Computed values

Q: What does r2SCAN shifted to the HSE06 gap give for Na2Si3O7·H2O (space group P21/c)?
A: The n (λ = 589 nm, E at 4° to a) is 1.49, the refractive index n for 589 nm light polarised almost normal to the a–b plane is 1.50 and the real part of the refractive index for E ∥ b at 589 nm is 1.50.

Task: estimate the r2SCAN+rVV10 result for tetragonal Ag3Ga3SiSe8 (space group P-4, No. 81).
Answer: E above hull 3 meV/atom, cohesive energy E_c 3.52 eV per atom and density 5.34 g/cm3

Q: What does r2SCAN+rVV10 give for triclinic C13H11FO4 (space group P-1, No. 2)?
A: The energy separation ΔE to the next valence band is 0.01 eV.

Q: What does r²SCAN give for Y2Al3Ge2 (space group C2/m)?
A: The bare conduction-electron plasma energy E_p is 4.35 eV, the lowest bare plasma energy over all polarisations is 3.81 eV, the lowest volume plasmon energy E_p is 15.36 eV, the absorptance averaged over the solar spectrum in the opaque limit is 40 %, the daylight transmittance of a 10 nm film is 16 % and the spectral width of the hyperbolic regime is 0.00 eV.

Q: What does r²SCAN give for monoclinic BaPt2SnAs (barium platinum tin arsenide) (space group P2_1/m, No. 11)?
A: The density of states at the Fermi energy is 0.39 per eV per atom.

Q: What does r²SCAN give for tetragonal BaZn2Ge2 (barium zinc germanide) (space group I4/mmm, No. 139)?
A: The average net Bader charge per Ba atom is 1.23 e, the average net Bader charge per Zn atom is -0.09 e and the average net Bader charge per Ge atom is -0.53 e.

Q: What does r²SCAN give for monoclinic Sc2Ti2C3 (scandium titanium carbide) (space group C2/m, No. 12)?
A: The number of electrons outside the atoms per formula unit is 0.33.

Task: estimate the r2SCAN+rVV10 result for the 121Sb Mössbauer spectrum of SrCuSb (space group P-6m2).
Answer: Sb Mössbauer isomer shift with respect to InSb 1.93 mm/s, Sb quadrupole interaction eQV_zz 2.69 mm/s, principal EFG component V_zz at the Sb site -6.14 ×10²¹ V/m² and η_Q(Sb) 0.00

Q: What does r²SCAN give for monoclinic NiPd2Te4 (nickel palladium telluride) (space group C2/m, No. 12)?
A: The principal EFG component V_zz at the Ni site is -3.42 ×10²¹ V/m², the η_Q(Ni) is 0.63, the magnitude of C_Q(Ni) is 13.4 MHz, the highest NQR transition frequency for Ni is 7.13 MHz, the principal EFG component V_zz at the Pd site is 1.35 ×10²¹ V/m² and the η_Q(Pd) is 0.56.

Task: estimate the r²SCAN result for Ti2RuPt5 (space group Pbam).
Answer: bare conduction-electron plasma energy E_p 3.70 eV, lowest bare plasma energy over all polarisations 3.61 eV, absorptance averaged over the solar spectrum in the opaque limit 38 %, daylight transmittance of a 10 nm film 9 %, spectral width of the hyperbolic regime 0.00 eV and average interband contribution to Im(ε) in the 800–2500 nm range 35

Q: What does r²SCAN give for K2CaZn2O4 (space group C2/m)?
A: The conduction-band density-of-states effective mass is 0.39 m_0, the effective conduction band density of states (300 K) is 6.1e+18 cm^-3, the energy separation between the two lowest conduction bands is 3.10 eV, the hole effective mass m_h* is 3.0 m_0, the hole density-of-states effective mass is 8.7 m_0 and the effective density of states for holes at room temperature is 6.5e+20 cm^-3.

Q: What does r²SCAN give for rhombohedral Sc2NiZn16 intermetallic (space group R3m, No. 160)?
A: The modulus of rigidity is 50.8 GPa, the Young's modulus is 131 GPa, the Poisson's ratio σ is 0.29, the density is 7.12 g/cm3, the bulk modulus under hydrostatic loading is 102 GPa and the universal elastic anisotropy (A_U) is 0.09.

Task: estimate the r2SCAN+rVV10 result for Sc5Se8 (space group C2/m).
Answer: distance between the nearest scandium and selenium atoms 2.60 Å

Q: What does r²SCAN give for trigonal LaY2Rh3 intermetallic (space group P-3m1, No. 164)?
A: The interband imaginary permittivity ε″ at 3 eV is 11 and the interband imaginary permittivity ε″ at 5 eV is 8.2.

Q: What does r²SCAN give for orthorhombic Ti12NiGa3 intermetallic (space group Pmmm, No. 47)?
A: The volume is 15.8 Å3/atom.

Q: What does r2SCAN+U give for A-site-ordered BaLaMn2O6?
A: The λ at the reflectance dip is 500 nm and the reflectance at the dip is 6 %.

Task: estimate the r²SCAN result for Ce2Zn17 (space group P63/mmc).
Answer: net magnetization 0.00 μB/atom

Q: What does HSE06 give for monoclinic Y6BiSb2As3 (space group C2/m, No. 12)?
A: The bandgap calculated with spin–orbit coupling (SOC) is 0.00 eV.

Q: What does HSE06 give for triclinic C15H11BrO3S (space group P-1, No. 2)?
A: The calculated band-gap energy is 3.90 eV.

Task: estimate the r2SCAN+rVV10 result for triclinic C20H36Cl2CuN12O8 (space group P-1, No. 2).
Answer: electron effective mass m* 28.00 m_0

Task: estimate the HSE06 result for monoclinic CaSeBr (space group C2/m, No. 12).
Answer: calculated smallest valence-to-conduction band separation at the same k-point 2.07 eV and bandgap calculated with spin–orbit coupling (SOC) 1.77 eV

Q: What does r2SCAN+rVV10 give for monoclinic NpOBr2 (space group Cm, No. 8)?
A: The effective electron mass in the a direction is 4.5 m_0 and the conduction-band effective mass along b is 6.0 m_0.

Q: What does r²SCAN give for tetragonal Ru2TaIn intermetallic (space group P4/mmm, No. 123)?
A: The Ru 4d PDOS per atom integrated over occupied states is 7.4, the barycentre of the filled part of the Ru 4d band referenced to the Fermi energy is -3.14 eV, the Ta 5d PDOS per atom integrated over occupied states is 3.6, the barycentre of the filled part of the Ta 5d band referenced to the Fermi energy is -3.93 eV, the In 5s PDOS per atom integrated over occupied states is 1.0 and the barycentre of the filled part of the In 5s band referenced to the Fermi energy is -7.38 eV.

Q: What does r2SCAN+U give for monoclinic CoMn2SiO4 (space group Cm, No. 8)?
A: The magnitude of C_Q(Mn) is 27.7 MHz, the highest NQR transition frequency for Mn is 8.03 MHz, the principal EFG component V_zz at the Si site is -1.43 ×10²¹ V/m² and the η_Q(Si) is 0.67.

Q: What does r²SCAN give for triclinic Tm3CuO6 (thulium copper oxide) (space group P-1, No. 2)?
A: The effective mass of holes at 2° to the b-axis is 0.53 m_0 and the m_h at 4° to [100] is 9.8 m_0.

Q: What does r2SCAN+U give for triclinic CoVO3 (cobalt vanadium oxide) (space group P-1, No. 2)?
A: The Pugh's ductility index (B/G) is 2.46, the longitudinal sound velocity is 7.42 km s⁻¹, the shear-wave speed c_s is 3.81 km s⁻¹, the average elastic wave velocity v_m is 4.27 km s⁻¹, the θ_D is 588 K and the κ_L,min is 1.8 W/m·K.

Q: What does r2SCAN+rVV10 give for tetragonal BiOAt (space group P4/nmm, No. 129)?
A: The conduction-band density-of-states effective mass is 0.47 m_0, the effective conduction band density of states (300 K) is 8.1e+18 cm^-3, the energy separation between the two lowest conduction bands is 0.50 eV, the hole effective mass m_h* is 0.53 m_0, the hole density-of-states effective mass is 3.0 m_0 and the effective density of states for holes at room temperature is 1.3e+20 cm^-3.

Q: What does r²SCAN give for monoclinic Ca2Pd2Zn intermetallic (space group C2/c, No. 15)?
A: The spectral width of the hyperbolic regime is 0.00 eV and the average interband contribution to Im(ε) in the 800–2500 nm range is 30.

Q: What does r²SCAN give for orthorhombic Sc3Pd intermetallic (space group Cmcm, No. 63)?
A: The Sc-3d N(E_F) per eV per Sc atom is 0.87 and the Pd-4d N(E_F) per eV per Pd atom is 0.090.

Task: estimate the r²SCAN result for SrCu2Sn2 (space group C2/m).
Answer: elastic stiffness C46 6.2 GPa

Task: estimate the r²SCAN result for orthorhombic Ca2Pd2Sn intermetallic (space group Fdd2, No. 43).
Answer: volume 23.2 Å3/atom

Task: estimate the r2SCAN+rVV10 result for Tl2BeBr4 (space group P21/m).
Answer: conduction-band density-of-states effective mass 0.75 m_0, effective conduction band density of states (300 K) 1.6e+19 cm^-3, energy separation between the two lowest conduction bands 0.10 eV, hole effective mass m_h* 1.4 m_0, hole density-of-states effective mass 3.5 m_0 and effective density of states for holes at room temperature 1.7e+20 cm^-3